According to rev-vdW-DF2, Ti in place of one Co atom 0.2 Å below the Al/Co-terminated CoAl(110) surface has a perpendicular height of titanium measured from the outermost atoms of the clean surface of 0.18 Å, a Ti offset from the lattice site of 0.38 Å, a d_min(Ti–Al) of 2.61 Å, a d_min(Ti–Co) of 2.71 Å, a net charge on titanium (Bader partitioning) of 0.87 e and a maximum host-atom displacement Δr_max of 0.20 Å.

According to rev-vdW-DF2, one titanium atom incorporated on the nickel sublattice of NiSi2 at 0.7 Å below the silicon-terminated (111) face has a perpendicular height of titanium measured from the outermost atoms of the clean surface of -0.25 Å, a Ti offset from the lattice site of 0.47 Å, a d_min(Ti–Si) of 2.53 Å, a net charge on titanium (Bader partitioning) of 1.09 e and a maximum host-atom displacement Δr_max of 0.46 Å.

At the rev-vdW-DF2 level, titanium substituted for one ruthenium atom 2.2 Å beneath the CsCl-type RuSi(110) surface terminated by both ruthenium and silicon shows a perpendicular height of titanium measured from the outermost atoms of the clean surface of -1.87 Å, a Ti offset from the lattice site of 0.33 Å, a d_min(Ti–Ru) of 2.47 Å, a d_min(Ti–Si) of 2.64 Å, a net charge on titanium (Bader partitioning) of 1.22 e and a maximum host-atom displacement Δr_max of 0.39 Å.

According to rev-vdW-DF2, Ti substituting for one Ir atom in the outermost plane of stepped Ir(211) has a perpendicular height of titanium measured from the outermost atoms of the clean surface of 0.04 Å, a Ti offset from the lattice site of 0.12 Å, a d_min(Ti–Ir) of 2.59 Å, a net charge on titanium (Bader partitioning) of 1.36 e and a maximum host-atom displacement Δr_max of 0.07 Å.

According to rev-vdW-DF2, Ni/Si-terminated NiSi(010) with one Si atom 1.6 Å below the surface replaced by Ti (axes b < a < c) has a perpendicular height of titanium measured from the outermost atoms of the clean surface of -1.50 Å, a Ti offset from the lattice site of 0.36 Å, a d_min(Ti–Ni) of 2.34 Å, a d_min(Ti–Si) of 2.70 Å, a net charge on titanium (Bader partitioning) of 1.28 e and a maximum host-atom displacement Δr_max of 0.38 Å.

At the rev-vdW-DF2 level, Ti in place of one Si atom in the top plane of the Si/Ti-terminated C54-TiSi2(131) surface (axes a < b < c) shows a perpendicular height of titanium measured from the outermost atoms of the clean surface of -0.13 Å, a Ti offset from the lattice site of 0.14 Å, a d_min(Ti–Si) of 2.55 Å, a distance from the Ti atom to its nearest Ti neighbor of 2.56 Å, a net charge on titanium (Bader partitioning) of 0.61 e and a maximum host-atom displacement Δr_max of 0.15 Å.